First-principles data

Mg₂MnHgTe₄ [P3m1, #156] | SevenNet-0+D3(BJ) (machine-learned potential) (remark: not the ground state) | lowest optical phonon frequency at Γ (imaginary shown as negative) 16.30 cm^-1
Mg₃ZnS₄ [R3̄m, #166] | optB86b-vdW | E_form -1.38 eV per atom
VW2N3 [Cm] | r2SCAN | mean V-site bond distance (CN = 6) 2.138 angstrom
ScInN₂ [R3̄m, #166], pressure: 6 GPa | HSE06 | calculated VBM–CBM gap 3.08 eV
Mn₆InGaC₂ [Fm3̄m, #225], under uniaxial strain of -2% in the [001] direction | r2SCAN | calculated VBM–CBM gap 0.00 eV
ZrTiPbO₂ [Cmcm, #63] | HSE06 (remark: doubtful: the cell isn't fully relaxed) | net magnetic moment μ 0.24 μB/atom
Ag3SnF7 [Cm] | HSE06 | calculated VBM–CBM gap 2.64 eV
Mg₃BN₃ [P4/mmm, #123], (001) biaxial strain, ε = +0.8% | MACE-MPA-0 (machine-learned potential) | strain energy Es 0.854 meV/atom | avg. in-plane stress (+ = tension) 1.550 GPa
Ru₇Pd [Im3̄m, #229] | HSE06 | E_form 0.73 eV per atom
BaAuNiGa [R3m, #160] | MACE-MPA-0 (machine-learned potential) | lowest optical phonon frequency at Γ (imaginary shown as negative) 39.85 cm^-1
SiGe3 [R3m], -1.5% biaxial strain in the (0001) plane | MACE-MPA-0 (machine-learned potential) | lowest optical phonon frequency at Γ (imaginary shown as negative) 57.49 cm^-1
Ta₃WAs₄ [C2, #5] | PBEsol | E_form -0.44 eV per atom
Li2TlGaTe4 [I-4], +1% uniaxial strain along [001] | r²SCAN0 | calculated VBM–CBM gap 2.42 eV
SrCaNCl [P6̄m2, #187] | r²SCAN+D4 | lowest optical phonon frequency at Γ (imaginary shown as negative) 51.85 cm^-1 | orientationally averaged electronic relative permittivity εr,∞ 4.303 | directionally averaged long-wavelength refractive index 2.074 | refractive index difference ne − no -0.093
EuIrGe₂ [R3̄m, #166] | PBEsol | volumetric mass density 10.64 g/cc | avg. NN distance rNN 2.643 angstrom | cell length a 4.164 angstrom | unit-cell edge length c 15.26 angstrom | mean Eu-site bond distance (CN = 6) 2.970 angstrom
α-TeO₂, +2.4% axial strain along [100] at fixed cross-section | HSE12s+SOC | calculated VBM–CBM gap 4.13 eV; vs lab value: unstrained TeO2 (α, P41212): optical gap = 3.75 eV